Computed values

LAK run on O vacancy in an orthorhombic-phase Hf0.5Zr0.5O2 stack with TiN(111) top and bottom electrodes and an additional 5.6 O atoms/nm², interface 1, 4.1 Å between the site and the outermost electrode plane, in o-phase Hf0.5Zr0.5O2, nearest neighbours 2 Hf and 2 Zr, 6.3·10¹³ cm⁻² (remark: one site in one model; not checked against measurements) finished: formation energy with the electron reservoir at the electrode Fermi level and O2 molecules as the atomic reservoir = 5.87 eV, reaction energy for O scavenging from this site by the electrode, interstitial incorporation in its interior (negative = exothermic) = 7.34 eV, reaction energy for O scavenging from this site by an existing N vacancy in the electrode (negative = exothermic) = 1.02 eV, ΔE_seg of O from this site to the nearer interface (negative = favourable) = 1.33 eV
LAK run on O site occupied by C in a stack of amorphous Al2O3 between two W(110) contacts with an extra 6.2 O per nm², mixed Al/W site (1 Al, 3 W), 1.2 Å from the electrode's outermost plane at interface 1, 8.8×10¹³ cm⁻² (remark: one site in one model; not checked against measurements) finished: E_form at the electrode E_F vs. graphite and molecular O2 = 4.47 eV
PBEsol run on V_O in TiN(001)/a-Ta2O5/TiN(001) with 5.2×10¹⁴ cm⁻² extra O, mixed Ta/Ti site (1 Ta, 1 Ti), 1.9 Å from the electrode's outermost plane at interface 2, 8.6×10¹³ cm⁻² (remark: one site in one model; only metastable here; not checked against measurements) finished: formation energy with the electron reservoir at the electrode Fermi level and O2 molecules as the atomic reservoir = 2.75 eV, scavenging energy to move this site's O into the electrode (negative if favourable), on an inner site of the electrode's N, which is pushed towards the interface or into it = 2.74 eV, reaction energy for O scavenging from this site by an existing N vacancy in the electrode (negative = exothermic) = -1.62 eV, ΔE_seg of O from this site to the nearer interface (negative = favourable) = 0.46 eV
r2SCAN run on Si on Mo's site in a stack of monoclinic HfO2(010) between Mo(110) electrodes with 5.6 more O per nm², interface 1, first electrode layer from the oxide, 9 molybdenum and 2 oxygen neighbours, N = 9.4×10¹³ cm⁻² (remark: one site in one model; includes another atom's leaving its site; includes a wider rearrangement of the stack; not checked against measurements) finished: formation energy at the electrode's Fermi level (against Si and bcc Mo) = -0.74 eV
HSE06 run on Si on Ru's site in a stack of amorphous SiO2 between Ru(0001) electrodes with 1.1 more O per nm², in the electrode's outer plane at interface 1, at a site bonded to 1 O + 9 Ru, 10.5×10¹³ per cm² (remark: one site in one model; run without spin; a hybrid's energy for a metal is a doubtful reference; not checked against measurements) finished: defect formation energy (DFE) at the electrode E_F for Si and Ru(hcp) reservoirs = -1.60 eV
LAK run on F on C's site in a stack of monoclinic HfO2(001) between Ti3AlC(001) electrodes, 2.1 Å inside the electrode from interface 1, at a site bonded to 6 Ti, 7.5×10¹³ per cm² (remark: one site in one model; includes a wider rearrangement of the stack; far spins add noise; not checked against measurements) finished: formation energy at the electrode's Fermi level (against F2 molecules and graphite) = -1.59 eV
LAK run on F on O's site in a stack of amorphous Al2O3 between TaN(001) electrodes with 4.8 more O per nm², 2.1 Å from the electrode's outer plane at interface 1, at a site bonded to 2 Al + 1 Ta, 8.0×10¹³ per cm² (remark: one site in one model; not checked against measurements) finished: formation energy at the Fermi energy of the electrode, using F2 and O2 molecules as chemical potential references = -0.27 eV
r2SCAN run on Al on N's site in a stack of amorphous HfO2 between TiN(001) electrodes, 2.6 Å from the electrode's outer plane at interface 1, at a site bonded to 5 Ti, 8.6×10¹³ per cm² (remark: one site in one model; the defect moves or rebonds away from this site; includes a wider rearrangement of the stack; not checked against measurements) finished: formation energy at the electrode's Fermi level (against fcc Al and N2 molecules) = 3.52 eV
r2SCAN run on vacancy on an O site in a stack of m-ZrO2(010) with TiN(001) electrodes on both sides, mixed Ti/Zr site (1 Ti, 2 Zr), 2.0 Å from the electrode's outermost plane at interface 1, 9.2×10¹³ cm⁻² (remark: one site in one model; not checked against measurements) finished: formation energy with the electron reservoir at the electrode Fermi level and O2 molecules as the atomic reservoir = 6.11 eV, reaction energy for O scavenging from this site by an existing N vacancy in the electrode (negative = exothermic) = 1.54 eV, ΔE_seg of O from this site to the nearer interface (negative = favourable) = 0.58 eV
HSE06 run on O vacancy (V_O) in an MIM stack of amorphous HfO2 with Pt(111) electrodes, 5.2 angstrom from the electrode's outer atomic plane at interface no. 2, inside non-crystalline HfO2, bonding partners 4 Hf, 9.9×10¹³ per square centimetre (remark: one site in one model; a lone defect's would differ; run without spin; not checked against measurements) finished: formation energy with the electron reservoir at the electrode Fermi level and O2 molecules as the atomic reservoir = 1.38 eV, reaction energy for O scavenging from this site by the electrode, interstitial incorporation in its interior (negative = exothermic) = 2.33 eV, ΔE_seg of O from this site to the nearer interface (negative = favourable) = 0.18 eV
LAK run on F_i in a supercell of a-SiO2 between TiN(001) electrode slabs with an added 1.7 O per nm², N = 8.6×10¹³ cm⁻², 2.0 Å from the electrode's outermost plane at interface 1 (remark: one site in one model; not checked against measurements) finished: formation energy with the electron reservoir at the electrode Fermi level and F2 molecules as the atomic reservoir = -4.81 eV
HSE06 run on Al on W's site in a stack of monoclinic HfO2(010) between W(110) electrodes with 5.6 more O per nm², interface 1, first electrode layer from the oxide, 1 oxygen and 10 tungsten neighbours, N = 9.4×10¹³ cm⁻² (remark: one site in one model; a hybrid's energy for a metal is a doubtful reference; not checked against measurements) finished: formation energy at the electrode's Fermi level (against fcc Al and bcc W) = -0.93 eV
HSE06 run on interstitial H in a stack of monoclinic HfO2(001) between TaC(001) electrodes, 9.1 Å from the electrode's outer plane at interface 1, in the monoclinic HfO2, 7.5×10¹³ per cm² (remark: one site in one model; only one void was searched; not checked against measurements) finished: formation energy with the electron reservoir at the electrode Fermi level and H2 molecules as the atomic reservoir = 0.72 eV
PBEsol run on interstitial hydrogen in an m-HfO2(001) stack contacted on both sides by TaN(001) electrodes, depth in electrode 3.3 Å (from interface 1), sheet density 7.5×10¹³ cm⁻² (remark: one site in one model; includes a wider rearrangement of the stack; not checked against measurements) finished: formation energy with the electron reservoir at the electrode Fermi level and H2 molecules as the atomic reservoir = 0.76 eV
LAK run on Ti at the position of one Al atom in amorphous Al2O3 between Mo(110) electrodes, 2.6 Å from the electrode surface plane at interface 1, coordinated by 4 O, 8.9×10¹³ cm⁻² (remark: one site in one model; not checked against measurements) finished: formation energy at the electrode's Fermi level (against hcp Ti and fcc Al) = 0.49 eV
r2SCAN run on O site occupied by N in a stack of amorphous SiO2 between two Mo(110) contacts with an extra 1.8 O per nm², 8.9 angstrom from the electrode's outer atomic plane at interface no. 1, inside non-crystalline SiO2, bonding partners 2 Si, 8.9×10¹³ per square centimetre (remark: one site in one model; includes a wider rearrangement of the stack; a lone defect's would differ; not checked against measurements) finished: formation energy at the Fermi energy of the electrode, using N2 and O2 molecules as chemical potential references = 4.51 eV
HSE06 run on La at the position of one Al atom in amorphous Al2O3 between Ru(0001) electrodes, 8.9 angstrom from the electrode's outer atomic plane at interface no. 2, inside non-crystalline Al2O3, bonding partners 4 O, 10.5×10¹³ per square centimetre (remark: one site in one model; the defect moves or rebonds away from this site; includes a wider rearrangement of the stack; run without spin; a hybrid's energy for a metal is a doubtful reference; not checked against measurements) finished: formation energy at the electrode's Fermi level (against double hcp La and fcc Al) = -1.30 eV
r2SCAN run on V_O in TiN(001)/a-Al2O3/TiN(001) with 5.2×10¹⁴ cm⁻² extra O, 7.7 angstrom from the electrode's outer atomic plane at interface no. 2, inside non-crystalline Al2O3, bonding partners 4 Al, 8.6×10¹³ per square centimetre (remark: one site in one model; only metastable here; includes a wider rearrangement of the stack; a lone defect's would differ; not checked against measurements) finished: formation energy with the electron reservoir at the electrode Fermi level and O2 molecules as the atomic reservoir = 4.50 eV, reaction energy for O scavenging from this site by the electrode, interstitial incorporation in its interior (negative = exothermic) = 6.00 eV, reaction energy for O scavenging from this site by an existing N vacancy in the electrode (negative = exothermic) = -0.36 eV
r2SCAN run on an O vacancy in a stack of orthorhombic Hf0.5Zr0.5O2 between W(001) electrodes with 6.0 more O per nm², 8.9 Å from the electrode's outer plane at interface 2, in the orthorhombic Hf0.5Zr0.5O2, at a site bonded to 2 Hf + 1 Zr, 7.5×10¹³ per cm² (remark: one site in one model; includes a wider rearrangement of the stack; not checked against measurements) finished: formation energy with the electron reservoir at the electrode Fermi level and O2 molecules as the atomic reservoir = 5.75 eV, reaction energy for O scavenging from this site by the electrode, interstitial incorporation in its interior (negative = exothermic) = 5.64 eV, ΔE_seg of O from this site to the nearer interface (negative = favourable) = 2.50 eV
LAK run on O vacancy (V_O) in an MIM stack of amorphous ZrO2 with Pt(111) electrodes, mixed Pt/Zr site (1 Pt, 3 Zr), 2.1 Å from the electrode's outermost plane at interface 2, 9.9×10¹³ cm⁻² (remark: one site in one model; includes a wider rearrangement of the stack; run without spin; not checked against measurements) finished: formation energy with the electron reservoir at the electrode Fermi level and O2 molecules as the atomic reservoir = 2.41 eV, reaction energy for O scavenging from this site by the electrode, interstitial incorporation in its interior (negative = exothermic) = 3.31 eV, ΔE_seg of O from this site to the nearer interface (negative = favourable) = 1.35 eV
PBEsol run on La at the position of one Hf atom in amorphous HfO2 between Ru(0001) electrodes, mixed O/Ru site (5 O, 3 Ru), 2.6 Å from the electrode's outermost plane at interface 1, 10.5×10¹³ cm⁻² (remark: one site in one model; includes a wider rearrangement of the stack; not checked against measurements) finished: formation energy E_form at the metal electrode's Fermi level (chemical potentials from dhcp La and hcp Hf) = -0.43 eV
LAK run on V_O in TaN(001)/a-SiO2/TaN(001) with 4.0×10¹⁴ cm⁻² extra O, 3.9 angstrom from the electrode's outer atomic plane at interface no. 2, inside non-crystalline SiO2, bonding partners 2 Si, 8.0×10¹³ per square centimetre (remark: one site in one model; not checked against measurements) finished: formation energy with the electron reservoir at the electrode Fermi level and O2 molecules as the atomic reservoir = 4.47 eV, ΔE_seg of O from this site to the nearer interface (negative = favourable) = 0.63 eV